Y$_{5}$RhPd$_{2}$ intermetallic (Pbam)
functional: r²SCAN
EFG V$_{zz}$ (Rh): -11.0 ×10²¹ V/m²
asymmetry parameter η of the Rh EFG tensor: 0.15
EFG V$_{zz}$ (Pd): -2.62 ×10²¹ V/m²
asymmetry parameter η of the Pd EFG tensor: 0.07
absolute value of the nuclear quadrupole coupling constant of palladium: 41.8 MHz
highest zero-field quadrupole resonance frequency of the Pd nuclei: 12.5 MHz